monoclinic HfO2 [P21/c], interstitial C, charge -1, spin 1/2, about C1 symmetry, nucleus: Hf with 7 O at 2.04 to 2.28 Å and 1 C at 2.51 Å, 2.51 Å from the atom with the most spin; HSE06 (remark: this charge is never the stable one; the isotropic part lacks core polarization); ¹⁷⁷Hf principal hyperfine coupling constant (smallest in magnitude) -8.55 MHz; ¹⁷⁷Hf principal hyperfine coupling constant (middle by magnitude) -16.3 MHz; largest-magnitude principal value of the ¹⁷⁷Hf hyperfine tensor -17.7 MHz